First-principles data

When epsilon-Au3In (a < b setting) is calculated with RPBE (remark: not checked against measurements), the resistivity–mean free path product for transport along a, constant-λ approximation is 8.36 ×10⁻¹⁶ Ω m², the resistivity–mean free path product for transport along b, constant-λ approximation is 9.49 ×10⁻¹⁶ Ω m², the resistivity–mean free path product for transport along c, constant-λ approximation is 11.7 ×10⁻¹⁶ Ω m² and the ρλ averaged over directions at constant λ is 9.66 ×10⁻¹⁶ Ω m².
When CH3CHCH(a) → CH3CCH(a) + H(a) on the Ru(10-11) facet is calculated with rev-vdW-DF2 (remark: not checked against measurements), the reaction energy with each species adsorbed separately is -0.66 eV.
When Na on Al's site in YAG (Y3Al5O12) in Ia-3d (on the 16a site with 6 O neighbours at a mean 1.92 Å) is calculated with DD-RSH-CAM (remark: this charge state isn't settled), the dNN(Na–O) at q = -2 is 2.21 Å and the Na displacement from the ideal lattice site, charge state -2 is 0.00 Å.
We ran r2SCAN on As on a lattice site (As_Ge) in germanium (Ge) (charge state +1) and found that its arsenic–germanium distance for the 4 closest germanium neighbors is 2.51 Å and its stretching force constant between arsenic and each of its 4 nearest germanium atoms is 5.2 eV/Å².
When a pair of neutral F and Tl atoms in vacuum (lowest-lying state found, central collision (b = 0), energy in the centre-of-mass frame) is calculated with scalar-relativistic ωB97M-V (remark: not checked against measurements; lacks spin-orbit coupling, which matters here), the minimum approach distance at an energy of 1 eV is 1.543 Å, the minimum approach distance at an energy of 3 eV is 1.494 Å, the minimum approach distance at an energy of 10 eV is 1.379 Å, the minimum approach distance at an energy of 30 eV is 1.210 Å and the minimum approach distance at an energy of 100 eV is 0.968 Å.
We ran LAK on r2SCAN geometries on a Zn atom (bonded to 4 O at 1.97 to 2.09 Å) in amorphous InGaZnO4 quenched at 3 K/ps (no defects, quench #8) (remark: such values missed their lab check; a learned potential made the glass) and found that its ⁶⁷Zn quadrupole coupling C_Q (eQV_zz/h) is 35.2 MHz.
We ran CCSD(T)//ωB97X-D3(BJ) on the electron-induced dipolar dissociation of gaseous GeCl(NH2)2 into GeCl(NH2)⁺ and NH2⁻ (remark: not checked against measurements) and found that its thermochemical threshold at 0 K is 10.25 eV.
We ran rev-vdW-DF2 on crystalline W(C2HF6P)(CO)5 (C2HF6P SMILES: FC(F)(F)PC(F)(F)F) (P-1 molecular crystal with 2 formula units in the primitive unit cell) (remark: this method missed its lab check on differences between like compounds; this functional's sublimation energies depend on the pseudopotentials) and found that its static sublimation energy without vibrational contributions is 88.1 kJ mol⁻¹, its enthalpy change on sublimation at 298 K is 82.5 kJ mol⁻¹, its cohesive energy of the crystal relative to unrelaxed molecules is 90.7 kJ mol⁻¹ and its ΔE_intra (crystal conformation → relaxed gas-phase conformation) is -2.6 kJ mol⁻¹.
We ran HSE06 on a regular silicon-silicon bond with extra fluorine close to the interface between SiO2 and Si(001) (model 3) (z = 1.6 Å into Si, with z = 0 at interface 1) (remark: one site in one model; the passivant doesn't stay bonded at the defect; the defect moves or rebonds away from this site) and found that its net magnetic moment (spin only) in charge state -1 is 0.00 Bohr magnetons, its length of the shortest bond formed by the F atom, with Si, charge state -1 is 1.602 Å and its IAO charge of the F atom, charge state -1 is -0.54 e.
We ran r2SCAN+rVV10 on the reaction Ru(chd)(CO)3 → Ru(chd)(CO)2* + CO* (Ru(chd)(CO)3 = tricarbonyl(1,3-cyclohexadiene)ruthenium) on bare molybdenum(110) (in-plane cell area 1.12 nm²) and found that its Bader atomic charge of the Mo atom taking part in the reaction, at the transition state is 0.23 e, its Bader atomic charge of the Ru atom taking part in the reaction, at the transition state is 0.55 e and its Bader atomic charge of the C atom taking part in the reaction, at the transition state is 0.25 e.
We ran PBEsol + dilute-defect thermodynamics on a Si interstitial (Si_i) in orthorhombic palladium monosilicide (PdSi) in Pnma (non-split, open-site interstitial, lowest E_f of those found) (remark: not checked against measurements) and found that its apparent activation energy of defect formation at 300 °C in the perfectly stoichiometric compound is 3.24 eV, its effective defect formation energy E_f,eff from the local Arrhenius slope of concentration at 300 °C, off-stoichiometric with 0.2 at.% excess Pd is 4.05 eV and its effective defect formation energy E_f,eff from the local Arrhenius slope of concentration at 300 °C, off-stoichiometric with 0.2 at.% excess Si is 2.41 eV.
We ran RPBE on Ge on a lattice site (Ge_Al) in aluminum (Al) (remark: the same calculation in PBEsol missed its lab check) and found that its isotropic elastic dipole (positive for lattice expansion) is 1.2 eV.
We ran ωB97X-D3(BJ) on gaseous Hguan⁺ (doublet, cation of: N,N'-diisopropyl-N'',N''-dimethylguanidine) and found that its lowest sum of Hirshfeld atomic charges over one CH3 group is 0.06 e, its Hirshfeld charge of the most positive CH3 group is 0.20 e, its lowest sum of Hirshfeld atomic charges over one CH group is 0.09 e, its Hirshfeld charge of the most positive CH group is 0.10 e, its min. Hirshfeld charge, single N atom (no N–H bond) is -0.07 e and its Hirshfeld charge of the most positive N site with no H attached is -0.05 e.
When the N primary knock-on atom (PKA) in hexagonal aluminum nitride (AlN) in P63mc (WZ, 4 bonds to Al, 192-atom cell, 0 K, knock-on ≈3° off [0001], 69° from head-on with a bonded atom, impact parameter b = 0.2 Å to Al 3.1 Å ahead) is calculated with r2SCAN molecular dynamics, the maximum kinetic energy of any atom other than the PKA at a recoil energy of 11.9 eV is 0.5 eV, the maximum kinetic energy of any atom other than the PKA at a recoil energy of 14.3 eV is 0.9 eV, the maximum kinetic energy of any atom other than the PKA at a recoil energy of 17.2 eV is 2.0 eV, the maximum kinetic energy of any atom other than the PKA at a recoil energy of 20.6 eV is 3.8 eV, the maximum kinetic energy of any atom other than the PKA at a recoil energy of 24.8 eV is 6.7 eV and the maximum kinetic energy of any atom other than the PKA at a recoil energy of 29.7 eV is 10.1 eV.
We ran ωB97X-D3(BJ) on gaseous TaCl4Br⁻ (doublet, anion of: bromotetrachlorotantalum) and found that its maximum Hirshfeld spin population on a single Cl atom is 0.07 and its Hirshfeld ρs(Br) is 0.06.
When a freestanding anatase (I41/amd) TiO2 (001) slab with 10 cation layers (bare surfaces) is calculated with r2SCAN+rVV10 (remark: not checked against measurements), the surface stress fxx (x along the 3.77 Å cell edge, tensile > 0) is -1.42 N/m, the in-plane surface stress normal to the 3.77 Å lattice vector (positive = tensile) is 6.73 N/m and the shear surface stress along the 3.77 Å cell edge (absolute value) is 0.01 N/m.
When the aqueous reaction Si(NHSiH3)2(NH2)-NHSiH3 + F⁻ (Si–N cleavage, SiN_x cluster model) (extra explicit waters: 3, etchant: 1 M, mechanism: associative) is calculated with ωB97M-V/C-PCM//B3LYP-D4 (remark: this method missed its lab check), the product-complex free energy at 25 °C, referenced to the free reactants is 3.5 kJ mol⁻¹.
We ran transition-state theory with Eckart tunneling on PW6B95-D3(BJ)//ωB97X-D3(BJ) on the gas-phase reaction Hf(CH3)2Cp2 + B(OH)(OSiH3)2 → Hf(OB(OSiH3)2)(CH3)2Cp + CpH (second reactant: a molecular model of boron's hydroxyl; surface modeled: silica) (remark: not checked against measurements; part of the path wasn't followed, so the barrier may be higher) and found that its log10 of the high-pressure-limit rate constant (cm³ molecule⁻¹ s⁻¹) at 100 °C is -28.2, its log10 of the high-pressure-limit rate constant (cm³ molecule⁻¹ s⁻¹) at 200 °C is -25.7, its log10 of the high-pressure-limit rate constant (cm³ molecule⁻¹ s⁻¹) at 300 °C is -24.1 and its log10 of the high-pressure-limit rate constant (cm³ molecule⁻¹ s⁻¹) at 400 °C is -22.9.
When an In atom (neighbours O at 2.15, 2.15, 2.16, 2.18, 2.20 and 2.25 Å; nearest metal Ga at 3.14 Å; 2.71 Å from the defect) at interstitial H (charge +1; as a hydroxyl; nearest metals Zn at 2.2 Å, Zn at 2.3 Å, In at 2.7 Å, In at 2.7 Å and In at 2.8 Å) in amorphous InGaZnO_x (In/Ga/Zn molar ratio 4/1/1) is calculated with HSE06 on r2SCAN geometries (remark: such values missed their lab check, which had only other elements; a learned potential made the glass; includes a lasting rearrangement of the glass), the ¹¹⁵In nuclear quadrupole coupling constant (C_Q) is 89 MHz and the asymmetry parameter η of the electric field gradient tensor is 0.55.
We ran ωB97M(2) with measured sublimation enthalpies and rev-vdW-DF2's formation energy of the solid on the deposition of MoSi2(s) from MoF5(g) and 13/12 Si3H8(g), releasing 5/4 SiF4(g) and 13/3 H2(g) (remark: the same calculation in ωB97M-V missed its lab check) and found that its enthalpy change of the reaction at 298 K is -9.26 eV.
When a pair of neutral Ru and Pb atoms in vacuum (zero of energy at infinitely separated atoms, lowest electronic state obtained) is calculated with scalar-relativistic LDA (remark: not checked against measurements), the pair potential V(r) at r = 0.4 Å is 8085.0 eV, the pair potential V(r) at r = 0.45 Å is 5643.0 eV, the pair potential V(r) at r = 0.5 Å is 4056.3 eV, the pair potential V(r) at r = 0.6 Å is 2248.4 eV, the pair potential V(r) at r = 0.7 Å is 1299.4 eV and the pair potential V(r) at r = 0.8 Å is 765.8 eV.
When F interstitial in amorphous In-Ga-Zn-O (In:Ga:Zn = 1:3:6) (at a site where it rests at charge -1 as a fluoride ion, with F bonded to Zn at 2.07 Å, Ga at 2.17 Å, In at 2.26 Å, Zn at 2.27 Å, Fermi level at the conduction band minimum, against ½F2) is calculated with r2SCAN (remark: a learned potential made the glass; not checked against measurements; one site in one model), the formation energy of the defect in the -1 charge state is -3.25 eV.
We ran binary-encounter-Bethe (BEB) theory on Hartree-Fock orbitals with an ωB97M-V threshold on gaseous MoO(acac) (name: (acetylacetonato)oxomolybdenum) (remark: not checked against measurements; Hartree-Fock's electronic state may differ from DFT's; a ground state's spin is unsure) and found that its total cross section for ionization by electron impact at 50 eV is 17.7 Å², its total cross section for ionization by electron impact at 70 eV is 19.3 Å², its total cross section for ionization by electron impact at 100 eV is 19.4 Å², its total cross section for ionization by electron impact at 200 eV is 16.0 Å², its total cross section for ionization by electron impact at 500 eV is 9.74 Å² and its total cross section for ionization by electron impact at 1000 eV is 5.99 Å².
We ran ωB97X-D3(BJ) on gaseous AlMe2(NMe2)⁺ (doublet, cation of: (dimethylamido)dimethylaluminium) and found that its ZPVE is 4.162 eV.